Computed values

## Si(100)-(2×1), with one Br on each dimer atom, Al atom (in CH3AlCl; bonded to C and Cl, and to Br of the surface) of reacted AlMe2Cl (split into CH3AlBrCl (with Br from the slab, with no bond to the surface) and CH3 (on Si)), coverage 0.85 per nm²
r²SCAN+rVV10 results
remark: other products may be lower
bonded Al–C distance: 1.93 angstrom
bonded Al–Cl distance: 2.11 angstrom
adsorbate–surface Al–Br bond length: 2.26 angstrom
height z (z = 0 at the top heavy atom of the adsorbate-free surface): 2.6 angstrom

## amorphous indium gallium zinc oxide with an atomic ratio of In:Ga:Zn = 1:1:2, Ga atom (bonded to 5 O at 1.87 to 2.06 Å), defect-free, quenched sample 8
HSE06 on r²SCAN geometries results
remark: such values missed their lab check; a learned potential made the glass
⁷¹Ga QCC (C_Q): -5.1 MHz